DFT results

Compound	Space group	Case	Theory	Remark	Surface energy [J/m²]
Au1 Ga1 Sc1 (112̄0)	P6₃/mmc, hexagonal	film thickness 6.6 Å	HSE06 hybrid DFT	doubtful: it includes the strain energy of another functional's geometry	1.59
Y4Ag3Zn	P4/mmm	(110) surface, 5.0 Å film	r2SCAN meta-GGA	-	1.12
CdS	R3m	(11-20) surface, 8.2 Å film	DFT (PBEsol)	-	0.40
gallium monoxide (010)	Immm, orthorhombic	film thickness 9.9 Å	HSE06 hybrid DFT	-	0.50
cesium hexafluorobromate (112̄0)	R3̄m, rhombohedral	film thickness 8.6 Å	PBEsol+D3	doubtful: it includes the strain energy of another functional's geometry	0.24
LiGaO2	I-42d	(110) surface, 4.7 Å film	r2SCAN meta-GGA	-	1.43
Ba1 F6 V1 (112̄0)	R3̄m, rhombohedral	film thickness 7.4 Å	r2SCAN+rVV10	doubtful: it includes the strain energy of another functional's geometry	0.36
barium orthogermanate (001)	I4/mmm, tetragonal	film thickness 6.5 Å	MACE-MPA-0 (machine-learned potential)	-	0.42
Al2 Hf1 Sc4 (101̄1)	R3̄m, rhombohedral	film thickness 4.1 Å	r2SCAN+SOC	doubtful: it includes the strain energy of another functional's geometry	1.58
SrIn5	Cmmm	(100) surface, 4.7 Å film	HSE06 hybrid DFT	doubtful: it includes the strain energy of another functional's geometry	0.52
Cd1 Mg1 O4 Zn2 (100)	I4̄m2, tetragonal	film thickness 6.6 Å	r2SCAN+D3(BJ)	doubtful: it includes the strain energy of another functional's geometry	0.98
Ag4 Ba1 Pd2 (100)	I4/mmm, tetragonal	film thickness 7.0 Å	DFT-LDA	doubtful: it includes the strain energy of another functional's geometry	1.17
Cu5 Pd2 Rh1 (100)	I4/mmm, tetragonal	film thickness 9.5 Å	r2SCAN meta-GGA	-	1.79
Cr1 Ru2 Zn1 (110)	P4/mmm, tetragonal	film thickness 6.1 Å	DFT (PBEsol)	-	2.53
Se8 Si1 Ta4 (001)	F4̄3m, cubic	film thickness 5.2 Å	r2SCAN+SOC	-	0.30
Fe4 Si2 Zr1 (100)	P4₂/mnm, tetragonal	film thickness 3.4 Å	PET-OMat-S (machine-learned potential)	-	2.41